Calculated properties

[r²SCAN+rVV10] isolated slab with 6 metal-atom layers built from bulk P21/c ZrO2 in the (-111) orientation, bare, doped with 1 Y for Zr and 1 interstitial H per 44 Å² cell, dopants in the outermost cation layer (remark: not checked against measurements): average change in bond vectors upon doping, cation layer 1 counted from the surface near the dopants = 0.20 angstrom, average change in bond vectors upon doping, cation layer 2 counted from the surface near the dopants = 0.06 angstrom, average change in bond vectors upon doping, cation layer 3 counted from the surface near the dopants = 0.02 angstrom, average change in bond vectors upon doping, cation layer 4 counted from the surface near the dopants = 0.01 angstrom, average change in bond vectors upon doping, cation layer 5 counted from the surface near the dopants = 0.00 angstrom, average change in bond vectors upon doping, cation layer 6 counted from the surface near the dopants = 0.00 angstrom